We ran r2SCAN+rVV10 on the etch step (*O)Si(OH)3 + H2O(g) → *OH + Si(OH)4(g) (H2O breaking the last Si-O back bond, with a neighbouring group of the surface as the proton's relay; once the site has reacted with 2 H2O) on OH-functionalized amorphous SiO2 at 4.1 OH/nm² (Si site with initial Si-O bond lengths of 1.61, 1.61, 1.63 and 1.65 Å, cleavage of the 1.63 Å bond, 1.45 nm² surface cell) (remark: one patch of a glass that a learned potential made; one site of one small amorphous model; the surface is metastable, as it has a lower form) and found that its ZPE correction to E_a (adsorbed state → TS) is -0.08 eV, its zero-point energy difference, transition state minus isolated reactants is 0.03 eV, its ZPE correction to E_ads (before reaction) is 0.11 eV and its ZPVE term in ΔE_r (sep. reactants → sep. products) is -0.01 eV.